compound, space group, method, remark, result, experiment
AgHf₂S₄, Fd3̄m, HISS, -, Voigt-Reuss-Hill Poisson ratio ν_VRH 0.381, -
NiSrSi, P2₁3, DFT (PBEsol), -, Voigt-Reuss-Hill Poisson ratio ν_VRH 0.312; polycrystalline longitudinal sound velocity 5.002 km/s; transverse wave speed cT in a polycrystalline solid 2.612 km/s; elastic Debye temperature θD 319.4 K, -
AlBa₃O, Pm3̄m, DFT (PBEsol), -, Voigt-Reuss-Hill Poisson ratio ν_VRH 0.288; polycrystalline longitudinal sound velocity 3.540 km/s; transverse wave speed cT in a polycrystalline solid 1.930 km/s; elastic Debye temperature θD 203.6 K, -
TaZrBa₂O₆, Fm3̄m, r2SCAN meta-GGA, -, Voigt-Reuss-Hill Poisson ratio ν_VRH 0.273; polycrystalline longitudinal sound velocity 6.372 km/s; transverse wave speed cT in a polycrystalline solid 3.563 km/s; elastic Debye temperature θD 486.7 K, -
Pd₄PtZr, F4̄3m, SevenNet-l3i5 (machine-learned potential), -, Voigt-Reuss-Hill Poisson ratio ν_VRH 0.366; polycrystalline longitudinal sound velocity 4.671 km/s; transverse wave speed cT in a polycrystalline solid 2.150 km/s; elastic Debye temperature θD 281.4 K, -
fluorite-type MgF₂, -, DFT (PBEsol), -, Voigt-Reuss-Hill Poisson ratio ν_VRH 0.349, "MgF2 (P42/mnm): Poisson's ratio 0.27 (polycrystal, hot pressed)"
NiCu₃Te₂Se₂, Cmm2, r2SCAN meta-GGA, doubtful, Voigt-Reuss-Hill Poisson ratio ν_VRH 0.322; transverse wave speed cT in a polycrystalline solid 1.433 km/s; elastic Debye temperature θD 170.2 K, -
VMnHf₆N₂, Amm2, DFT (PBEsol), -, Voigt-Reuss-Hill Poisson ratio ν_VRH 0.318; polycrystalline longitudinal sound velocity 4.551 km/s; transverse wave speed cT in a polycrystalline solid 2.353 km/s; elastic Debye temperature θD 313.6 K, -
PtPS, P2₁3, DFT (PBEsol), -, Voigt-Reuss-Hill Poisson ratio ν_VRH 0.363; polycrystalline longitudinal sound velocity 4.907 km/s; transverse wave speed cT in a polycrystalline solid 2.274 km/s; elastic Debye temperature θD 301.4 K, -
InPd₃, Pm3̄m, r2SCAN meta-GGA, -, Voigt-Reuss-Hill Poisson ratio ν_VRH 0.385; polycrystalline longitudinal sound velocity 4.384 km/s; transverse wave speed cT in a polycrystalline solid 1.897 km/s; elastic Debye temperature θD 252.9 K, -
Cu₄ScMg, F4̄3m, DFT (PBEsol), -, Voigt-Reuss-Hill Poisson ratio ν_VRH 0.286, -
Po, Pm-3m, WC, -, Voigt-Reuss-Hill Poisson ratio ν_VRH 0.396, -